formula & space group & method & result \\
\hline
ReFeCo & P3m1 & PET-OMat-S (machine-learned potential) & elastic constant C44 67.64 GPa; Poisson's ratio (Hill average) 0.336; longitudinal speed of sound in a polycrystal 4.520 km/s; transverse speed of sound in a polycrystal 2.245 km/s; elastic Debye temperature 321.6 K \\
Ca4GeS5 & I4, no. 79 & PET-OMAD-S (machine-learned potential) & elastic constant C44 26.64 GPa; Poisson's ratio (Hill average) 0.233; longitudinal speed of sound in a polycrystal 5.984 km/s; transverse speed of sound in a polycrystal 3.530 km/s; elastic Debye temperature 415.7 K \\
magnesium lanthanum gallium nitride MgLa2GaN & P4/mmm, no. 123 & SevenNet-l3i5 (machine-learned potential) & elastic constant C44 34.12 GPa; Poisson's ratio (Hill average) 0.322; longitudinal speed of sound in a polycrystal 4.337 km/s; transverse speed of sound in a polycrystal 2.220 km/s; elastic Debye temperature 260.8 K \\
Ga7As6Sb & R3m, no. 160 & PET-OMAD-S+D3(BJ) (machine-learned potential) & elastic constant C44 31.84 GPa; Poisson's ratio (Hill average) 0.271; Vickers hardness (empirical estimate) 5.457 GPa; longitudinal speed of sound in a polycrystal 4.563 km/s; transverse speed of sound in a polycrystal 2.557 km/s; elastic Debye temperature 299.1 K \\